{"formula": "α-cristobalite SiO2 (101) with silanol number αOH = 4.9 nm⁻² (single silanols)", "case": "O atom (in a molecule with no bond to the surface; bonded to H and C; accepting an H bond from O, donating an H bond to O) of intact adsorbed acetylacetone (enol), adsorbed at an areal density of 0.61/nm²", "xc": "HSE06 ΔSCF on r2SCAN+rVV10 geometries", "remark": "not checked against measurements", "core-level O 1s binding-energy shift (relative to O bonded to H and C in gaseous Hacac) [eV]": 0.54}
{"formula": "amorphous InGaZnO4", "case": "O atom (neighbours In at 2.13 Å (which has 5 O), Ga at 2.17 Å (5 O), In at 2.21 Å (5 O), In at 2.25 Å (6 O); 2.35 Å from the defect) at an O vacancy (charge +2; the missing O was bonded to 3 In and 1 Zn; nearest metals In at 2.2 Å, In at 2.4 Å, Zn at 2.5 Å, In at 2.5 Å and Zn at 3.1 Å)", "xc": "LAK ΔSCF on r2SCAN geometries", "remark": "not checked against measurements; a learned potential made the glass; without the cell's charged background, about 0.2 eV higher per unit of positive charge", "O 1s core-level shift (CLS) from the mean O binding energy in the pristine film [eV]": 0.34}
{"formula": "amorphous HfO2 between Pt(111) electrodes", "case": "O atom (bonded to 4 Hf at 2.07 to 2.37 Å; 3.1 Å into the amorphous HfO2 from the electrode's outer plane) in a stack", "xc": "r2SCAN ΔSCF", "remark": "atoms' shifts narrowly missed their lab check; one small model of the interface; the stack has a lower, rebuilt form; the shift's zero is unsure by a few tenths of an eV", "O 1s binding energy shift relative to the average in amorphous HfO2 at 3 to 5.5 Å from the metal [eV]": 0.18}
{"formula": "SiO2/Si(001) (model 2)", "case": "O atom (bonded to 2 Si at 1.64 Å with an angle of 158°; 3.9 Å from the defect's centre; 2.5 Å into the amorphous SiO2 from the interface) at a regular Si-Si bond with added H and OH (charge 0; 0.6 Å into the Si from the interface) in a stack", "xc": "r2SCAN ΔSCF on HSE06 geometries", "remark": "atoms' shifts narrowly missed their lab check; one small model of the interface", "O 1s binding energy shift relative to the average inside the defect-free amorphous SiO2 [eV]": 0.22}
{"formula": "amorphous In-Ga-Zn oxide (In:Ga:Zn = 2:1:3)", "case": "O atom (of a hydroxyl; neighbours Zn at 1.98 Å (which has 4 O), In at 2.16 Å (5 O), Zn at 2.33 Å (4 O); H at 1.014 Å; 1.01 Å from the defect) at an O vacancy holding two H (charge +2; as one H on metal and a hydroxyl; the missing O was bonded to 1 In and 2 Zn; nearest metals Zn at 1.9 Å, In at 2.2 Å, Zn at 2.4 Å, In at 3.1 Å and Zn at 3.6 Å)", "xc": "LAK ΔSCF on r2SCAN geometries", "remark": "a learned potential made the glass; without the cell's charged background, about 0.2 eV higher per unit of positive charge", "O 1s core-level shift (CLS) from the mean O binding energy in the pristine film [eV]": 1.25}
{"formula": "HfZrO4", "sg": "Pc", "case": "Al on Hf's site next to C on O's site, polar orthorhombic phase, Hf and Zr in alternate (001) planes, charge +3, on the O site with 2 Hf at 2.04 to 2.13 Å and 1 Zr at 2.17 Å, atom: O with 1 C at 1.29 Å, 1 Hf at 2.16 Å and 1 Zr at 2.51 Å, 1.3 Å from the defect", "xc": "PBEsol ΔSCF on r2SCAN geometries", "remark": "such values missed their lab check", "oxygen 1s core-electron binding energy minus its value at the same site in the defect-free lattice [eV]": 3.07, "O 1s core-level binding energy shift relative to the average over O sites in the perfect crystal [eV]": 2.84}
{"formula": "Al-doped HfO2/SiO2 on Si(001)", "case": "O atom (bonded to 2 Si at 1.62 to 1.64 Å with an angle of 157°; 2.1 Å into the amorphous SiO2 from the Si/SiO2 interface at the channel's lower face) in a stack", "xc": "HSE06 ΔSCF", "remark": "atoms' shifts narrowly missed their lab check; one small model of the interface", "O 1s XPS chemical shift referenced to the mean line in the interior of the amorphous SiO2 above the channel [eV]": 0.11}
{"formula": "amorphous HfO2 on amorphous InGaZnO4", "case": "mean line of the regular O atoms inside the amorphous HfO2 in a stack", "xc": "r2SCAN ΔSCF on HSE06 geometries", "remark": "one small model of the interface; the band offset between the layers probably has the wrong sign", "O 1s binding energy shift relative to the average inside the amorphous InGaZnO4 [eV]": -0.70}